Simulation summary

TiPbP2O8 (C2/m) by MACE-MPA-0 (machine-learned potential) => lowest zone-centre optic mode frequency (negative when imaginary) -38.10 1/cm
BiIn2FeO6 (R3) by PBEsol (remark: not the ground state; doubtful) => hole eff. mass (directional harmonic avg.) 2.165 m_0
Mn8CrVTa6 (I4/mmm) by HSE06 => C33 533.4 GPa, C44 126.7 GPa, Poisson's ratio from the Hill-averaged bulk and shear moduli 0.253, longitudinal wave speed cL in a polycrystal 6.066 km s⁻¹, transverse sound velocity vt of the polycrystalline aggregate 3.488 km s⁻¹, θD^el 485.4 K
SnNS3 (R-3), -3.6% uniaxial strain along [11-20], other dimensions held by r²SCAN+rVV10 => density of electronic states g(E) within roughly 0.2 eV on either side of the Fermi level 0.205 states/eV per atom, energy relative to the unstrained structure 5.774 meV atom⁻¹, uniaxial stress (tension positive) -2.527 GPa
Cr5B3 (I4/mcm), -1.5% biaxial strain in the (001) plane by PBEsol => density of electronic states g(E) within roughly 0.4 eV on either side of the Fermi level 0.789 states/eV per atom, energy relative to the unstrained structure 8.015 meV atom⁻¹, direction-averaged in-plane stress σip (positive for tension) -9.590 GPa
Al4Y2InN7 (R3m) by PBEsol => theoretical energy gap 1.38 eV
Sn2Co3Sb (P4/mmm) by r2SCAN => mass density 9.299 g/cm³, mean NN distance 2.743 Å, unit-cell parameter a 3.175 Å, c lattice constant 9.492 Å, mean distance d_avg of the 12 nearest atoms from the Co site 2.887 Å
RhPd2Fe (I-4m2) by HISS => total magnetic moment per atom 1.32 μ_B/atom